Calculated properties

OsPt3Sb3As3Te2 in P1 by r²SCAN+rVV10 -> magnetization M 0.00 μB/atom
Be4Si3C5 in I-4m2, (105)-oriented surface by r²SCAN (remark: may be polar) -> specific surface energy 2.83 J/m²
CdZnF4 (cadmium zinc fluoride) in I4_1/a by r²SCAN -> formation energy per atom -2.52 eV atom⁻¹
calcite (CaCO3) by r²SCAN -> density 2.71 g cm⁻³, energy relative to competing phases -223 meV atom⁻¹, cohesive energy per atom 6.08 eV atom⁻¹ [lab value: density 2.711 g/cm³ (calcite, 298 K), cohesive energy 2849.3 kJ/mol (298 K, enthalpy of atomisation at 298.15 K)]
Li3TeF in Pm-3m by r²SCAN -> V/N 14.8 Å^3/atom
MAX-phase Mo2GaC, (10-10)-oriented surface by r²SCAN -> vacuum work function 4.19 eV
KLiBa2Th4N3F13 in Cmmm by r²SCAN+rVV10 -> B0 96 GPa
Ba5O4 (barium oxide) in I4/m by r²SCAN -> density 5.69 g cm⁻³, energy relative to competing phases 73 meV atom⁻¹, cohesive energy per atom 4.78 eV atom⁻¹, total DOS at the Fermi energy 0.32 per eV per atom
Nb2S in C2/m by r²SCAN+D4 -> formation energy per atom -0.80 eV atom⁻¹
K2TaNbO6 (potassium tantalum niobium oxide) in P4mm by DD-r²SCANH with spin-orbit coupling -> DD-r²SCANH Eg(min. direct) − Eg(fundamental) 0.80 eV
InAlTeO6 in P-31c by HSE06 -> calculated band gap 4.02 eV
BaSn2Bi in R-3m, (10-14) surface by r²SCAN+rVV10 -> specific surface energy 0.52 J/m²
BaMg2N2 (barium magnesium nitride) in P-3m1, (01-12)-oriented surface by r²SCAN -> specific surface energy 0.67 J/m²
BaPaTaO6 (barium protactinium tantalum oxide) in P312 by r²SCAN -> magnetization M 0.00 μB/atom
Mg15Si in P-6m2 by r²SCAN -> B0 42 GPa
K2Hg3C22 (potassium mercury carbide) in Cmmm by r²SCAN -> formation energy per atom -0.02 eV atom⁻¹
Ca4Ga2As2Te3 in R-3m, (10-17)-oriented surface by r²SCAN+rVV10 -> specific surface energy 0.53 J/m²
ZrNiP2 (zirconium nickel phosphide) in P4/nmm by r²SCAN -> V/N 14.5 Å^3/atom
alpha-Fe6Ga5 by r²SCAN -> maximum on-site magnetic moment 2.74 Bohr magnetons, saturation magnetization 1.20 T, absolute spin polarisation at the Fermi level 42 %, energetic preference for ferromagnetism over the lowest-lying alternative ordering 83 meV per magnetic atom
InAl2As3 (indium aluminum arsenide) in I-4m2 by r²SCAN+rVV10 -> formation energy per atom -0.51 eV atom⁻¹
K3Cr2V2F13 (potassium chromium vanadium fluoride) in I4/mmm by r²SCAN -> rigidity modulus 42 GPa, Young's modulus 106 GPa
intermetallic MnGa4 in Im-3m by r²SCAN (remark: with most of the surface rearranged) -> elongation ratio of the Wulff shape 1, flatness of the equilibrium crystal shape 1, weighted surface energy of the Wulff shape 1.16 J/m², formation energy E_f of 5 nm NPs 0.017 eV atom⁻¹
K2La2Ti3O10 in I4/mmm by r²SCAN+U+rVV10 -> formation energy per atom -3.35 eV atom⁻¹
BaSc2Se4 (barium scandium selenide) in Cmcm by r²SCAN+rVV10 -> density 5.03 g cm⁻³, energy relative to competing phases 38 meV atom⁻¹, cohesive energy per atom 5.17 eV atom⁻¹